Simulation summary

DFT-r2SCAN run on IrSr2KH8 (P-3m1) finished: magnitude of e²qQ/h at the Sr site = 8.47 MHz, highest zero-field quadrupole resonance frequency of the Sr nuclei = 1.41 MHz
DFT-r2SCAN run on GaHfScGe3 (Amm2) finished: per-atom electron population of the occupied Ga(4p) states = 2.1, occupied Ga 4p band centre relative to EF = -3.63 eV, per-atom electron population of the occupied Ge(4s) states = 1.4, occupied Ge 4s band centre relative to EF = -8.53 eV, per-atom electron population of the occupied Ge(4p) states = 2.8, occupied Ge 4p band centre relative to EF = -3.24 eV
DFT-r2SCAN run on Ga2Cu4Sr (I4/mcm) finished: ε″ (interband, 3 eV) = 12, ε″ (interband, 5 eV) = 5.3
DFT-r2SCAN run on Ga2PdLa8 (C2/m) finished: worst-axis ρ0λ = 43.6 ×10⁻¹⁶ Ω m²